Simulation summary

the aqueous conversion of [Zr(C6H6NO6)(OH)(H2O)3] (dodecahedral, singlet, ligand bound by 1 amine N and 3 carboxyl O) to [Zr(C6H6NO6)(OH)(H2O)2] (capped octahedral, singlet, ligand bound by 1 amine N and 3 carboxyl O), balanced by liquid water; ligand, in any protonation state: nitrilotriacetate | PBE0-D3(BJ)/SMD//B3LYP-D4 with no outer waters (remark: not checked against measurements) | standard Gibbs energy change at 25 °C: -7.7 kJ/mol
aqueous conversion of [Al(C6H15NO3)(H2O)5]³⁺ (octahedral, singlet, ligand bound by 1 alcohol O, protonated at alcohol O ×2 and amine N) to [Al(C6H16NO3)(OH)(H2O)4]³⁺ (octahedral, singlet, ligand bound by 1 alcohol OH, protonated at alcohol O ×2, amine N and coordinated alcohol O), balanced by liquid water; ligand, in any protonation state: triethanolamine | ωB97M-V/SMD//B3LYP-D4 with 12 explicit outer waters and a learned potential's vibrations (remark: not checked against measurements; unsure by about 10 kJ/mol) | standard Gibbs energy change at 25 °C: 17.0 kJ/mol
aqueous conversion of [Bi(C2H8N2)(OH)(H2O)4]²⁺ (distorted pentagonal bipyramidal, singlet, ligand bound by 2 amine N) to [Bi(C2H8N2)(OH)(H2O)2]²⁺ (square pyramidal, singlet, ligand bound by 2 amine N), balanced by liquid water; ligand, in any protonation state: ethylenediamine | ωB97M-V/SMD//B3LYP-D4 with no outer waters (remark: not checked against measurements) | standard Gibbs energy change at 25 °C: -14.6 kJ/mol
aqueous conversion of [CeF2(OH)(H2O)5]⁺ (dodecahedral, singlet) to [CeF2(OH)(H2O)3]⁺ (octahedral, singlet), liquid water as the balancing species | ωB97M-V/SMD//B3LYP-D4 with no outer waters (remark: not checked against measurements) | standard Gibbs energy change at 25 °C: -4.3 kJ/mol
aqueous conversion of [Fe(C2H7NO)2(H2O)2]²⁺ (octahedral, quintet, ligand bound by 2 alcohol OH and 2 amine N, protonated at coordinated alcohol O ×2) to [Fe(C2H7NO)2(H2O)3]²⁺ (octahedral, quintet, ligand bound by 1 alcohol OH and 2 amine N, protonated at alcohol O and coordinated alcohol O), balanced by liquid water; ligand, in any protonation state: ethanolamine | ωB97M-V/SMD//B3LYP-D4 with 12 explicit outer waters and a learned potential's vibrations (remark: not checked against measurements; unsure by about 10 kJ/mol) | standard Gibbs energy change at 25 °C: 7.0 kJ/mol
aqueous conversion of [Ni(C3H4N2)2(OH)(H2O)3]⁺ (octahedral, triplet, ligand bound by 2 ring N, protonated at ring N ×2) to [Ni(C3H4N2)2(OH)(H2O)]⁺ (square planar, singlet, ligand bound by 2 ring N, protonated at ring N ×2), balanced by liquid water; ligand, in any protonation state: imidazole | r2SCAN-D4/SMD//B3LYP-D4 with no outer waters (remark: not checked against measurements) | standard Gibbs energy change at 25 °C: 35.6 kJ/mol
aqueous conversion of [BaBr(H2O)8]⁺ (capped square antiprismatic, singlet) to [BaBr(H2O)7]⁺ (dodecahedral, singlet), liquid water as the balancing species | ωB97M-V/SMD//B3LYP-D4 with 12 explicit outer waters and a learned potential's vibrations (remark: not checked against measurements; unsure by about 10 kJ/mol) | standard Gibbs energy change at 25 °C: 18.0 kJ/mol
the aqueous conversion of [Ta(HPO4)(H2PO4)(OH)3]⁻ (distorted octahedral, singlet, ligand bound by 3 phosphoryl O, protonated at phosphoryl O ×3) to [Ta(H2PO4)2(OH)4]⁻ (octahedral, singlet, ligand bound by 2 phosphoryl O, protonated at phosphoryl O ×4), balanced by liquid water; ligand, in any protonation state: phosphate | ωB97M-V/SMD//B3LYP-D4 with no outer waters (remark: not checked against measurements) | standard Gibbs energy change at 25 °C: 14.6 kJ/mol
the aqueous conversion of [Cu(C10H13N2O8)]⁻ (distorted octahedral, doublet, ligand bound by 2 amine N and 4 carboxyl O, protonated at carboxyl O) to [Cu(C10H13N2O8)(H2O)]⁻ (octahedral, doublet, ligand bound by 2 amine N and 3 carboxyl O, protonated at carboxyl O), balanced by liquid water; ligand, in any protonation state: ethylenediaminetetraacetate | LC-ωPBE-D3(BJ)/SMD//B3LYP-D4 with no outer waters (remark: not checked against measurements) | standard Gibbs energy change at 25 °C: 18.2 kJ/mol
aqueous conversion of [Pt(CH2N5)(OH)(H2O)2] (square planar, singlet, ligand bound by 1 ring N) to [Pt(CH3N5)(OH)2(H2O)] (square planar, singlet, ligand bound by 1 ring N, protonated at ring N), balanced by liquid water; ligand, in any protonation state: 5-aminotetrazolate | LC-ωPBE-D3(BJ)/SMD//B3LYP-D4 with no outer waters (remark: not checked against measurements) | standard Gibbs energy change at 25 °C: 3.5 kJ/mol
aqueous conversion of [Ce(C2H7O7P2)(H2O)6]²⁺ (square antiprismatic, doublet, ligand bound by 2 phosphoryl O, protonated at alcohol O and phosphoryl O ×3) to [Ce(C2H7O7P2)(H2O)5]²⁺ (capped trigonal prismatic, doublet, ligand bound by 2 phosphoryl O, protonated at alcohol O and phosphoryl O ×3), balanced by liquid water; ligand, in any protonation state: 1-hydroxyethane-1,1-diphosphonate | r2SCAN-D4/SMD//B3LYP-D4 with no outer waters (remark: not checked against measurements; Ce's f orbital was held fixed, which can move it by several kJ/mol) | standard Gibbs energy change at 25 °C: 6.7 kJ/mol
aqueous conversion of [Ce(SO4)(OH)(H2O)7]⁺ (tricapped trigonal prismatic, singlet, ligand bound by 1 sulfuryl O) to [Ce(SO4)(OH)(H2O)6]⁺ (dodecahedral, singlet, ligand bound by 1 sulfuryl O), balanced by liquid water; ligand, in any protonation state: sulfate | LC-ωPBE-D3(BJ)/SMD//B3LYP-D4 with no outer waters (remark: not checked against measurements) | standard Gibbs energy change at 25 °C: -17.9 kJ/mol